{"compound": "tetragonal Sn8Cu2AgIn", "space_group": "I4/mmm", "method": "hybrid DFT (HSE06)", "formation energy per atom [eV/atom]": 0.11}